(11-20)-oriented GaAlNAs surface [P3m1, No. 156], film 3.5 angstroms in thickness by LDA (remark: doubtful: it includes the strain energy of another functional's geometry) => surface energy 0.28 J/m2
(10-10)-oriented NiAs-type CrTe surface, film 3.5 angstroms in thickness by r2SCAN (remark: doubtful: it includes the strain energy of another functional's geometry) => surface energy 0.36 J/m2
(010)-oriented Na2ZnHfO4 surface [C2/m, No. 12], film 7.8 angstroms in thickness by LDA (remark: doubtful: it includes the strain energy of another functional's geometry) => surface energy 1.76 J/m2
(001)-oriented MnFe2Ni3 surface [P2/m, No. 10], film 12.2 angstroms in thickness by LDA (remark: doubtful: it includes the strain energy of another functional's geometry) => surface energy 3.17 J/m2